First-principles data

Calculations on BaSrScNbO6 (space group Cm) with HLE16 yield a mean electronic relative permittivity of 4.741 and a long-wavelength refractive index (mean over directions) of 2.178. With r²SCAN, we obtain for As2BeCs2Rb2 (space group #166) (remark: doubtful) a mean electronic relative permittivity of 4.415 and a long-wavelength refractive index (mean over directions) of 2.101. Calculations on O4SnTi (space group #109) with LDA yield a mean electronic relative permittivity of 5.877, a long-wavelength refractive index (mean over directions) of 2.424 and a birefringence (extraordinary less ordinary index) of 0.158. With r²SCAN, we obtain for PbB2ZrSO5 (space group P1) a mean electronic relative permittivity of 4.463 and a long-wavelength refractive index (mean over directions) of 2.112. Calculations on LaO6Y3 (space group #146) with SG4 yield a mean electronic relative permittivity of 4.347, a long-wavelength refractive index (mean over directions) of 2.085 and a birefringence (extraordinary less ordinary index) of -0.056. Calculations on AsF5K2O (space group #107) with r²SCAN yield a mean electronic relative permittivity of 2.040, a long-wavelength refractive index (mean over directions) of 1.428 and a birefringence (extraordinary less ordinary index) of 0.018. Calculations on Ag2O6PV (space group #12) with r²SCAN yield a mean electronic relative permittivity of 4.594 and a long-wavelength refractive index (mean over directions) of 2.143. With PBEsol, we obtain for cubic perovskite CsYbCl3 (space group Pm-3m) (+1.6% uniaxial strain along [110]) (remark: doubtful) a mean electronic relative permittivity of 2.905 and a long-wavelength refractive index (mean over directions) of 1.704. With r2SCAN+D3(BJ)-ATM, we obtain for silica (space group #122) a mean electronic relative permittivity of 2.178, a long-wavelength refractive index (mean over directions) of 1.476 and a birefringence (extraordinary less ordinary index) of 0.004. When SiO2 (amorphous) is measured, the electronic permittivity is 2.25 and the refractive index is 1.46 (infrared). When SiO2 (phase not stated) is measured, the size of the birefringence is 0.009. Calculations on Ga2AlB2P5 (space group R3m) with PBEsol (remark: doubtful) yield a mean electronic relative permittivity of 10.27 and a long-wavelength refractive index (mean over directions) of 3.204. With SG4, we obtain for Ca2O6SbY (space group #146) a mean electronic relative permittivity of 3.927, a long-wavelength refractive index (mean over directions) of 1.982 and a birefringence (extraordinary less ordinary index) of -0.027. With PBEsol, we obtain for chalcopyrite zinc silicon phosphide (space group #122) (-2% uniaxial strain along [110]) (remark: doubtful) a mean electronic relative permittivity of 10.87 and a long-wavelength refractive index (mean over directions) of 3.296. When unstrained ZnSiP2 (I-42d) is measured, the electronic permittivity is 9.68 (along c, 300 K, infrared reflectivity) and the refractive index is 3.31 (at 600 nm, in the basal plane, 300 K). With LDA, we obtain for Cl2Cu2I2Zn (space group #35) a mean electronic relative permittivity of 5.216 and a long-wavelength refractive index (mean over directions) of 2.284. With PBEsol, we obtain for barium trisulfide (space group #41) (+2.4% uniaxial strain along [010], other dimensions held) (remark: doubtful) a mean electronic relative permittivity of 5.269 and a long-wavelength refractive index (mean over directions) of 2.296. Calculations on rubidium hexafluorotantalate (space group #225) (+3% uniaxial strain along [111]) with PBEsol yield a mean electronic relative permittivity of 1.707, a long-wavelength refractive index (mean over directions) of 1.306 and a birefringence (extraordinary less ordinary index) of 0.002. With r2SCAN+D4, we obtain for AlGa3O8Zn2 (space group #166) a mean electronic relative permittivity of 3.668, a long-wavelength refractive index (mean over directions) of 1.915 and a birefringence (extraordinary less ordinary index) of -0.021. Calculations on BaCa2O5Sr2 (space group #12) with r2SCAN+D3(BJ) yield a mean electronic relative permittivity of 3.641 and a long-wavelength refractive index (mean over directions) of 1.908. With LDA, we obtain for Mg2S4Si (space group #227) (remark: doubtful) a mean electronic relative permittivity of 6.146 and a long-wavelength refractive index (mean over directions) of 2.479. With PBEsol, we obtain for CaRb2Se4Th (space group #10) a mean electronic relative permittivity of 5.122 and a long-wavelength refractive index (mean over directions) of 2.263. With PBEsol, we obtain for Ag2Au2O4PbSn (space group #5) (+0.5% biaxial strain in the (001) plane) (remark: doubtful) a mean electronic relative permittivity of 9.592 and a long-wavelength refractive index (mean over directions) of 3.097. Calculations on AgBr6CaLiPb (space group #146) with PBEsol yield a mean electronic relative permittivity of 4.374, a long-wavelength refractive index (mean over directions) of 2.091 and a birefringence (extraordinary less ordinary index) of -0.015. Calculations on Cd6SeTe5 (space group #146) with r²SCAN (remark: doubtful) yield a mean electronic relative permittivity of 7.219 and a long-wavelength refractive index (mean over directions) of 2.687. With r2SCAN+D3(BJ)-ATM, we obtain for Ca2O5RbTa (space group #71) a mean electronic relative permittivity of 3.749 and a long-wavelength refractive index (mean over directions) of 1.936. With HLE16, we obtain for As3Ca4Na4P (space group #215) a mean electronic relative permittivity of 5.146, a long-wavelength refractive index (mean over directions) of 2.269 and a birefringence (extraordinary less ordinary index) of 0.000.